PrYAl4 (F-43m), -1% biaxial strain in the (001) plane by GGA-PBE -> density 4.541 g/cm³, mean distance to the nearest neighbour 2.943 Å, shortest distance from Al to its first shell of neighbours 2.781 Å, longest distance from Al to its first shell of neighbours 2.808 Å, strain normal to the (001) plane 0.440 %
wurtzite InAs (P63mc) by GGA-PBE -> density 5.323 g/cm³, mean distance to the nearest neighbour 2.676 Å, lattice constant a 4.365 Å, lattice constant c 7.172 Å, mean distance from the As site to its 4 nearest neighbours 2.679 Å [experiment: a = 4.274 Å (wurtzite); InAs (F-43m): density 5.66 g/cm³ (300 K)]
YSc2Al2As5 (R3m, no. 160) by GGA-PBE -> density 4.883 g/cm³, mean distance to the nearest neighbour 2.700 Å, lattice constant a 3.870 Å, lattice constant c 47.78 Å, mean distance from the As site to its 6 nearest neighbours 2.746 Å
ordered Ta0.5Nb0.5P (P-6, no. 174) by GGA-PBEsol -> density 7.907 g/cm³, mean distance to the nearest neighbour 2.426 Å, lattice constant a 6.125 Å, lattice constant c 6.512 Å, mean distance from the P site to its 5 nearest neighbours 2.477 Å
ZrSSe (P21/m) by PBE+D3(BJ) -> density 4.848 g/cm³, mean distance to the nearest neighbour 2.587 Å, lattice constant a 5.909 Å, lattice constant b 3.681 Å, lattice constant c 6.370 Å, β of the conventional cell 90.64 °
ScRe6Sn6 (P6/mmm, no. 191) by GGA-PBE -> density 12.64 g/cm³, mean distance to the nearest neighbour 2.834 Å, lattice constant a 5.517 Å, lattice constant c 9.341 Å, mean distance from the Re site to its 10 nearest neighbours 2.813 Å
SbScO3 (P4mm, no. 99) by rev-vdW-DF2 -> density 5.104 g/cm³, mean distance to the nearest neighbour 2.041 Å, lattice constant a 3.761 Å, lattice constant c 4.940 Å, mean distance from the Sc site to its 5 nearest neighbours 2.036 Å
rock salt cerium monocarbide by GGA-PBEsol -> density 7.512 g/cm³, mean distance to the nearest neighbour 2.562 Å, lattice constant a 5.124 Å, mean distance from the C site to its 6 nearest neighbours 2.562 Å [experiment: a = 5.13 Å (NaCl type); CeC (phase not stated): density 7.483 g/cm³ (X-ray)]